Q: What does r2SCAN give for Ba2TmAg5S6 (space group C2/m)?
A: The distance to the next valence band is 0.33 eV.

Q: What does r²SCAN+rVV10 give for CsSnS3 (space group P-1)?
A: The distance to the next valence band is 0.23 eV.

Task: estimate the r2SCAN result for Sr(N3)2 (space group Fddd).
Answer: distance to the next valence band 0.00 eV

Task: estimate the r²SCAN+rVV10 result for Cs2CuAuI6 (space group I4/mmm).
Answer: distance to the next valence band 0.17 eV